Task: estimate the DFT-PBEsol result for a neutral vacancy on the Ge sublattice (V_Ge) (site 1 of 3) in Ir5Ge7 (space group I4mm, no. 107) (36-atom supercell).
Answer: density of states within about 0.4 eV of the Fermi level 0.369 states/eV per atom